Calculated properties

HSE06 hybrid DFT predicts that an O vacancy with added N near the interface of amorphous HfO2 on amorphous In2O3 (1.3 Å into the amorphous In2O3 from interface 1) (remark: one site in one model; one charge is only metastable; the glass itself may hold the carrier; this method missed its lab check) has a 0/-1 CTL referenced to the VBM of amorphous In2O3 of 2.05 eV.